Calculated properties

Co5(P2O7)4 (space group P-1, triclinic)
functional: r²SCAN+U
mean Bader charge (Co): 1.77 e
mean Bader charge (P): 3.88 e
mean Bader charge (O): -1.42 e

LaRhCuSn2 (space group P4/nmm, tetragonal)
functional: r2SCAN
mean Bader charge (La): 1.58 e
mean Bader charge (Rh): -1.16 e
mean Bader charge (Cu): -0.37 e
mean Bader charge (Sn): -0.02 e

Sr4Pd5As5 (space group Cmcm)
functional: r2SCAN
mean Bader charge (Sr): 1.44 e
mean Bader charge (Pd): -0.50 e
mean Bader charge (As): -0.65 e

Hf2Fe2Al (space group Immm, orthorhombic)
functional: r2SCAN
mean Bader charge (Hf): 1.33 e
mean Bader charge (Fe): -1.73 e
mean Bader charge (Al): 0.81 e

BaPt3Al5 (space group Cmcm, orthorhombic)
functional: r2SCAN
mean Bader charge (Ba): 1.34 e
mean Bader charge (Pt): -3.47 e
mean Bader charge (Al): 1.81 e

Ba2Sr3Nb10O30 (space group P1, triclinic)
functional: r2SCAN
mean Bader charge (Ba): 1.66 e
mean Bader charge (Sr): 1.66 e
mean Bader charge (Nb): 2.89 e
mean Bader charge (O): -1.24 e

RbNa2AgF8 (space group P-1, triclinic)
functional: r2SCAN
mean Bader charge (Rb): 0.92 e
mean Bader charge (Na): 0.92 e
mean Bader charge (Ag): 1.79 e
mean Bader charge (F): -0.57 e

C15H13N3O2 (space group Pc)
functional: r²SCAN+rVV10
mean Bader charge (C): 0.07 e
mean Bader charge (H): 0.11 e
mean Bader charge (O): -0.54 e
mean Bader charge (N): -0.46 e

MoCrIr6 (space group P4/mmm, tetragonal)
functional: r2SCAN
mean Bader charge (Mo): 1.23 e
mean Bader charge (Cr): 1.15 e
mean Bader charge (Ir): -0.40 e

BeMoN2 (space group P6_3mc, hexagonal)
functional: r2SCAN
mean Bader charge (Be): 1.72 e
mean Bader charge (Mo): 1.66 e
mean Bader charge (N): -1.69 e

LaPdPtAl (space group P-6m2, hexagonal)
functional: r2SCAN
mean Bader charge (La): 1.59 e
mean Bader charge (Pd): -1.20 e
mean Bader charge (Pt): -2.05 e
mean Bader charge (Al): 1.65 e

Hg2Te2O7 (space group C2/c)
functional: r2SCAN
mean Bader charge (Hg): 1.16 e
mean Bader charge (Te): 2.93 e
mean Bader charge (O): -1.17 e

CuAu2F6 (space group C2/c, monoclinic)
functional: r2SCAN
mean Bader charge (Cu): 1.46 e
mean Bader charge (Au): 1.12 e
mean Bader charge (F): -0.62 e

Tl3CaPu2Te6 (space group C2/m)
functional: r²SCAN+rVV10
mean Bader charge (Tl): 0.49 e
mean Bader charge (Ca): 1.46 e
mean Bader charge (Pu): 1.60 e
mean Bader charge (Te): -1.02 e

PmCuOS (space group P4/nmm, tetragonal)
functional: r2SCAN
mean Bader charge (Pm): 2.10 e
mean Bader charge (Cu): 0.43 e
mean Bader charge (O): -1.37 e
mean Bader charge (S): -1.16 e

Zr5BSb3 (space group P63/mcm)
functional: r2SCAN
mean Bader charge (Zr): 1.27 e
mean Bader charge (B): -1.74 e
mean Bader charge (Sb): -1.54 e

InZrS2 (space group P-3m1, trigonal)
functional: r2SCAN
mean Bader charge (In): 0.46 e
mean Bader charge (Zr): 2.03 e
mean Bader charge (S): -1.24 e

Zr2CSe (space group R3m, rhombohedral)
functional: r2SCAN
mean Bader charge (Zr): 1.73 e
mean Bader charge (C): -2.19 e
mean Bader charge (Se): -1.27 e

CaLaSe2 (space group I4_1/amd, tetragonal)
functional: r²SCAN+rVV10
mean Bader charge (Ca): 1.45 e
mean Bader charge (La): 1.59 e
mean Bader charge (Se): -1.52 e

RbC2N3 (space group P21/c)
functional: r2SCAN
mean Bader charge (Rb): 0.88 e
mean Bader charge (C): 1.66 e
mean Bader charge (N): -1.40 e

Rb2PbPu3O12 (space group P-1, triclinic)
functional: r²SCAN+U
mean Bader charge (Rb): 0.91 e
mean Bader charge (Pb): 1.51 e
mean Bader charge (Pu): 2.76 e
mean Bader charge (O): -0.97 e

Na2S (space group P6_3/mmc, hexagonal)
functional: r2SCAN
mean Bader charge (Na): 0.83 e
mean Bader charge (S): -1.66 e

Co5ZnAl2B2 (space group P4/mbm, tetragonal)
functional: r2SCAN
mean Bader charge (Co): -0.60 e
mean Bader charge (Zn): 0.06 e
mean Bader charge (Al): 2.06 e
mean Bader charge (B): -0.59 e

Na2TlYF8 (space group Pmmm)
functional: r2SCAN
mean Bader charge (Na): 0.91 e
mean Bader charge (Tl): 1.97 e
mean Bader charge (Y): 2.41 e
mean Bader charge (F): -0.78 e